| formula | space group | case | expt. | theory | remark | EA [eV] |
|---|---|---|---|---|---|---|
| BiSbTe3 | R3m | atomically thin sheet, 2 layers | - | PBE+rVV10L | doubtful | 4.53 |
| corundum-type In2O3 | R-3c | (0001) surface, 9.8 Å film | In2O3 (Ia-3): electron affinity 4.5 eV | PBEsol+D3(BJ) | - | 5.34 |